Calculated properties

ωB97M-V with measured sublimation enthalpies and rev-vdW-DF2's formation energy of the solid predicts that the reaction 5 MoO2Br2(g) + 18 SiH3N(CH3)2(g) → Mo5Si3(s) + 18 CH3NCH2(g) + 5 SiBr2(g) + 10 SiO(g) + 36 H2(g) (remark: this method missed its lab check) has an enthalpy of reaction at 298 K of 28.80 eV.